Calculated properties

Compound, Symmetry, Case, Method, Remark, Result
Pb2HgSnTeSe3, Pm, at 1.5 GPa, PET-MAD-S 1.6 (machine-learned potential), -, volume 28.1 Å^3/atom
triclinic C₁₆H₁₀CdN₄O₂, "P1̄, #2", -, r2SCAN+D3(BJ), without LO-TO splitting, highest-frequency Γ mode without LO–TO splitting 3202 cm⁻¹